First-principles data

1. ordered Sc3Se0.5S1.5 (P2_1/m): r²SCAN elongation of the equilibrium shape 1.04, flatness of the equilibrium shape 1.11, share of the equilibrium shape on its main form of face 23 %, mean surface energy of the equilibrium shape 0.897 J/m², formation energy of a 5 nm particle -1.449 eV per atom, sphericity of the equilibrium shape 0.92
2. C49 ZrSi2: r²SCAN elongation of the equilibrium shape 1.1, flatness of the equilibrium shape 1.116, share of the equilibrium shape on its main form of face 26 %, mean surface energy of the equilibrium shape 1.56 J/m², formation energy of a 5 nm particle -0.451 eV per atom, sphericity of the equilibrium shape 0.95
3. Mo2ZrO8 (P-31c): r2SCAN+D4 elongation of the equilibrium shape 1, flatness of the equilibrium shape 3.07, share of the equilibrium shape on its main form of face 49 %, mean surface energy of the equilibrium shape 0.40 J/m², formation energy of a 5 nm particle -2.490 eV per atom, sphericity of the equilibrium shape 0.72
4. mu-Fe7Mo6: r²SCAN elongation of the equilibrium shape 1.05, flatness of the equilibrium shape 1, share of the equilibrium shape on its main form of face 22 %, mean surface energy of the equilibrium shape 2.776 J/m², formation energy of a 5 nm particle 0.412 eV per atom, sphericity of the equilibrium shape 0.98
5. Zr (Fm-3m): r²SCAN elongation of the equilibrium shape 1, flatness of the equilibrium shape 1, mean surface energy of the equilibrium shape 1.63 J/m², formation energy of a 5 nm particle 0.361 eV per atom, sphericity of the equilibrium shape 0.98; vs observed: Zr (α (hcp), P63/mmc): mean surface energy 1.9 J/m²
6. MgCaGe2O6 (C2/c): r²SCAN elongation of the equilibrium shape 1.13, flatness of the equilibrium shape 1.23, share of the equilibrium shape on its main form of face 45 %, mean surface energy of the equilibrium shape 1.038 J/m², formation energy of a 5 nm particle -2.361 eV per atom, sphericity of the equilibrium shape 0.89
7. VHfGe (P4/nmm): r2SCAN+rVV10 elongation of the equilibrium shape 1.07, flatness of the equilibrium shape 1, mean surface energy of the equilibrium shape 2.48 J/m², formation energy of a 5 nm particle -0.399 eV per atom, sphericity of the equilibrium shape 0.95
8. Fe8Mn (I4/mmm): r²SCAN elongation of the equilibrium shape 1.01, flatness of the equilibrium shape 1, share of the equilibrium shape on its main form of face 23 %, mean surface energy of the equilibrium shape 2.38 J/m², formation energy of a 5 nm particle 0.265 eV per atom, sphericity of the equilibrium shape 0.97
9. Zr5O2 (C2/c): r²SCAN elongation of the equilibrium shape 1.06, flatness of the equilibrium shape 1.03, share of the equilibrium shape on its main form of face 22.8 %, mean surface energy of the equilibrium shape 1.82 J/m², formation energy of a 5 nm particle -1.468 eV per atom, sphericity of the equilibrium shape 0.95
10. Hf4BN2 (Cmcm): r²SCAN elongation of the equilibrium shape 1.02, flatness of the equilibrium shape 1.02, share of the equilibrium shape on its main form of face 37 %, mean surface energy of the equilibrium shape 2.19 J/m², formation energy of a 5 nm particle -1.093 eV per atom, sphericity of the equilibrium shape 0.93
11. K3TeCl (P2_1/m): r2SCAN+rVV10 elongation of the equilibrium shape 1.08, flatness of the equilibrium shape 1.04, share of the equilibrium shape on its main form of face 35 %, mean surface energy of the equilibrium shape 0.23 J/m², formation energy of a 5 nm particle -1.509 eV per atom, sphericity of the equilibrium shape 0.91
12. HgCu2SiTe3Se (Cm): r2SCAN+rVV10 elongation of the equilibrium shape 1.04, flatness of the equilibrium shape 1.13, share of the equilibrium shape on its main form of face 29 %
13. Zr3Sc2N4 (P-3m1): r²SCAN elongation of the equilibrium shape 1.06, flatness of the equilibrium shape 1, share of the equilibrium shape on its main form of face 91.7 %, mean surface energy of the equilibrium shape 1.48 J/m², formation energy of a 5 nm particle -1.677 eV per atom, sphericity of the equilibrium shape 0.82
14. Al3Ba3N5 (P-1): r²SCAN elongation of the equilibrium shape 1.04, flatness of the equilibrium shape 1.88, share of the equilibrium shape on its main form of face 28 %, mean surface energy of the equilibrium shape 0.75 J/m², formation energy of a 5 nm particle -1.065 eV per atom, sphericity of the equilibrium shape 0.84
15. CoHfGe (Pnma): r²SCAN elongation of the equilibrium shape 1.05, flatness of the equilibrium shape 1.058, share of the equilibrium shape on its main form of face 24 %, mean surface energy of the equilibrium shape 2.00 J/m², formation energy of a 5 nm particle -0.392 eV per atom, sphericity of the equilibrium shape 0.95
16. MnRb2H6 (Fm-3m): r2SCAN+rVV10 elongation of the equilibrium shape 1, flatness of the equilibrium shape 1, mean surface energy of the equilibrium shape 0.19 J/m², formation energy of a 5 nm particle -0.191 eV per atom
17. SnMgSb2 (I-42d): r2SCAN+rVV10 elongation of the equilibrium shape 1, flatness of the equilibrium shape 1, share of the equilibrium shape on its main form of face 29 %, mean surface energy of the equilibrium shape 0.61 J/m², formation energy of a 5 nm particle -0.027 eV per atom, sphericity of the equilibrium shape 0.97
18. MgSc2 (Cmcm): r2SCAN+rVV10 elongation of the equilibrium shape 1.03, flatness of the equilibrium shape 1.164, share of the equilibrium shape on its main form of face 38 %, mean surface energy of the equilibrium shape 1.21 J/m², formation energy of a 5 nm particle 0.209 eV per atom, sphericity of the equilibrium shape 0.94
19. AgAu(CN)4 (P2/c): r²SCAN (remark: with most of the surface rearranged) elongation of the equilibrium shape 1.153, flatness of the equilibrium shape 1.3, share of the equilibrium shape on its main form of face 35 %, mean surface energy of the equilibrium shape 0.12 J/m², formation energy of a 5 nm particle 0.585 eV per atom, sphericity of the equilibrium shape 0.85
20. CrB-type NbB: r²SCAN elongation of the equilibrium shape 1.02, flatness of the equilibrium shape 1.06, share of the equilibrium shape on its main form of face 39 %, mean surface energy of the equilibrium shape 3.307 J/m², formation energy of a 5 nm particle -0.552 eV per atom, sphericity of the equilibrium shape 0.95
21. EuPd3O4 (Pm-3n): r²SCAN elongation of the equilibrium shape 1, flatness of the equilibrium shape 1, mean surface energy of the equilibrium shape 1.289 J/m², formation energy of a 5 nm particle -1.270 eV per atom, sphericity of the equilibrium shape 0.95
22. Er2SbCl2 (P-3m1): r2SCAN+D4 elongation of the equilibrium shape 1, flatness of the equilibrium shape 5.63, share of the equilibrium shape on its main form of face 72 %, mean surface energy of the equilibrium shape 0.20 J/m², formation energy of a 5 nm particle -1.834 eV per atom, sphericity of the equilibrium shape 0.59
23. NbTi5C3 (C2/m): r²SCAN (remark: with most of the surface rearranged) elongation of the equilibrium shape 1.16, flatness of the equilibrium shape 1, share of the equilibrium shape on its main form of face 25 %, mean surface energy of the equilibrium shape 2.59 J/m², formation energy of a 5 nm particle -0.437 eV per atom, sphericity of the equilibrium shape 0.94
24. CaSnSiO5 (C2/c): r²SCAN elongation of the equilibrium shape 1.03, flatness of the equilibrium shape 1.67, share of the equilibrium shape on its main form of face 37 %, mean surface energy of the equilibrium shape 1.23 J/m², formation energy of a 5 nm particle -2.622 eV per atom, sphericity of the equilibrium shape 0.876
25. Ga4NiY (Cmcm): r²SCAN elongation of the equilibrium shape 1.06, flatness of the equilibrium shape 1, share of the equilibrium shape on its main form of face 45 %, mean surface energy of the equilibrium shape 1.15 J/m², formation energy of a 5 nm particle -0.412 eV per atom, sphericity of the equilibrium shape 0.95
26. SnAgF6 (P-1): r²SCAN elongation of the equilibrium shape 1.1, flatness of the equilibrium shape 1.65, share of the equilibrium shape on its main form of face 45 %, mean surface energy of the equilibrium shape 0.27 J/m², formation energy of a 5 nm particle -2.132 eV per atom, sphericity of the equilibrium shape 0.792
27. AlSc3Si2 (Immm): r²SCAN elongation of the equilibrium shape 1.16, flatness of the equilibrium shape 1.05, mean surface energy of the equilibrium shape 1.326 J/m², formation energy of a 5 nm particle -0.519 eV per atom, sphericity of the equilibrium shape 0.91
28. Sc5GeTe5 (C2/m): r2SCAN+rVV10 elongation of the equilibrium shape 1.12, flatness of the equilibrium shape 1.09, share of the equilibrium shape on its main form of face 36 %, mean surface energy of the equilibrium shape 0.62 J/m², formation energy of a 5 nm particle -1.206 eV per atom, sphericity of the equilibrium shape 0.83
29. GaCoY (Pnma): r²SCAN elongation of the equilibrium shape 1.21, flatness of the equilibrium shape 1, share of the equilibrium shape on its main form of face 41 %, mean surface energy of the equilibrium shape 1.32 J/m², formation energy of a 5 nm particle -0.262 eV per atom, sphericity of the equilibrium shape 0.92
30. La2SiAs (Cmcm): r²SCAN elongation of the equilibrium shape 1.08, flatness of the equilibrium shape 1.006, share of the equilibrium shape on its main form of face 69 %, mean surface energy of the equilibrium shape 0.70 J/m², formation energy of a 5 nm particle -1.112 eV per atom
31. Y2SiS (I41/amd): r²SCAN elongation of the equilibrium shape 1, flatness of the equilibrium shape 1.01, mean surface energy of the equilibrium shape 0.80 J/m², formation energy of a 5 nm particle -1.446 eV per atom, sphericity of the equilibrium shape 0.81, share of the equilibrium shape on {001} 33.1 %
32. Sr3Cu11 (Immm): r2SCAN+rVV10 elongation of the equilibrium shape 1.04, flatness of the equilibrium shape 1.106, share of the equilibrium shape on its main form of face 44 %, mean surface energy of the equilibrium shape 1.13 J/m², formation energy of a 5 nm particle 0.162 eV per atom, sphericity of the equilibrium shape 0.95